Calculated properties

r2SCAN meta-GGA run on hexagonal ScPtGe (space group #186) finished: mean Bader charge (Sc) = 1.65 e, mean Bader charge (Pt) = -1.50 e, mean Bader charge (Ge) = -0.14 e
r2SCAN meta-GGA run on tetragonal Y5Al3 (space group #140) finished: mean Bader charge (Y) = 1.26 e, mean Bader charge (Al) = -2.10 e
r2SCAN meta-GGA run on tetragonal URh6In (space group #123) finished: mean Bader charge (U) = 1.46 e, mean Bader charge (Rh) = -0.38 e, mean Bader charge (In) = 0.80 e
r²SCAN+rVV10 run on orthorhombic Cs2AgBr3 (space group #62) finished: mean Bader charge (Cs) = 0.84 e, mean Bader charge (Ag) = 0.43 e, mean Bader charge (Br) = -0.70 e
r2SCAN meta-GGA run on hexagonal YAl5 (space group #182) finished: mean Bader charge (Y) = 1.41 e, mean Bader charge (Al) = -0.28 e
r2SCAN meta-GGA run on Ca2Cu3AgAs4 (space group P-4m2) finished: mean Bader charge (Ca) = 1.45 e, mean Bader charge (Cu) = 0.05 e, mean Bader charge (Ag) = -0.07 e, mean Bader charge (As) = -0.75 e
r²SCAN+rVV10 run on triclinic MnC12N4H8Se2Cl2 (space group #2) finished: mean Bader charge (Mn) = 1.46 e, mean Bader charge (C) = 0.17 e, mean Bader charge (N) = -1.21 e, mean Bader charge (H) = 0.08 e, mean Bader charge (Se) = 1.10 e, mean Bader charge (Cl) = -0.74 e
r2SCAN meta-GGA run on cubic PtZnSb (space group #216) finished: mean Bader charge (Pt) = -1.13 e, mean Bader charge (Zn) = 0.60 e, mean Bader charge (Sb) = 0.53 e
r²SCAN+rVV10 run on triclinic C12H9BBr6MoN4O2 (space group #2) finished: mean Bader charge (Br) = 0.04 e
r²SCAN+rVV10 run on triclinic C15H18INO (space group #2) finished: mean Bader charge (C) = 0.13 e, mean Bader charge (H) = 0.03 e, mean Bader charge (O) = -1.24 e, mean Bader charge (N) = -1.27 e, mean Bader charge (I) = 0.13 e
r²SCAN+rVV10 run on monoclinic NaTl3U2Te6 (space group #12) finished: mean Bader charge (Na) = 0.85 e, mean Bader charge (Tl) = 0.48 e, mean Bader charge (U) = 1.73 e, mean Bader charge (Te) = -0.96 e
r2SCAN meta-GGA run on monoclinic Ba3In7Ga4 (space group #12) finished: mean Bader charge (Ba) = 1.18 e, mean Bader charge (In) = -0.22 e, mean Bader charge (Ga) = -0.50 e
r²SCAN+rVV10 run on monoclinic RbPbSnBr5 (space group #15) finished: mean Bader charge (Rb) = 0.86 e, mean Bader charge (Pb) = 1.20 e, mean Bader charge (Sn) = 1.17 e, mean Bader charge (Br) = -0.65 e
r2SCAN meta-GGA run on orthorhombic TaNb12In3 (space group #47) finished: mean Bader charge (Ta) = -0.37 e, mean Bader charge (Nb) = 0.24 e, mean Bader charge (In) = -0.85 e
r2SCAN meta-GGA run on orthorhombic ScGa3Al2 (space group #65) finished: mean Bader charge (Sc) = 1.37 e, mean Bader charge (Ga) = -0.77 e, mean Bader charge (Al) = 0.46 e
r2SCAN meta-GGA run on monoclinic La2CeYN4 (space group #10) finished: mean Bader charge (La) = 1.70 e, mean Bader charge (Ce) = 1.91 e, mean Bader charge (Y) = 1.95 e, mean Bader charge (N) = -1.81 e
r2SCAN meta-GGA run on monoclinic Cu2In2SiS6 (space group #9) finished: mean Bader charge (Cu) = 0.57 e, mean Bader charge (In) = 1.32 e, mean Bader charge (Si) = 2.74 e, mean Bader charge (S) = -1.09 e
r2SCAN meta-GGA run on monoclinic Zr2V4Zn3C3 (space group #15) finished: mean Bader charge (Zr) = 1.63 e, mean Bader charge (V) = 1.15 e, mean Bader charge (Zn) = -0.74 e, mean Bader charge (C) = -1.89 e
r2SCAN meta-GGA run on tetragonal Hf2NbIr (space group #123) finished: mean Bader charge (Hf) = 1.22 e, mean Bader charge (Nb) = -0.52 e, mean Bader charge (Ir) = -1.91 e
r2SCAN meta-GGA run on rhombohedral W2Mn3Fe (space group #166) finished: mean Bader charge (W) = 0.15 e, mean Bader charge (Mn) = 0.01 e, mean Bader charge (Fe) = -0.32 e
r2SCAN meta-GGA run on tetragonal Ta5Mo4Co (space group #123) finished: mean Bader charge (Ta) = 0.63 e, mean Bader charge (Mo) = -0.58 e, mean Bader charge (Co) = -0.87 e
r²SCAN+rVV10 run on orthorhombic YSnBi (space group #63) finished: mean Bader charge (Y) = 1.58 e, mean Bader charge (Sn) = -1.02 e, mean Bader charge (Bi) = -0.56 e
r2SCAN meta-GGA run on rhombohedral HfPtGa6 (space group #166) finished: mean Bader charge (Hf) = 1.41 e, mean Bader charge (Pt) = -1.43 e, mean Bader charge (Ga) = 0.00 e
r2SCAN meta-GGA run on ScMg2 (space group P6/mmm) finished: mean Bader charge (Sc) = 0.25 e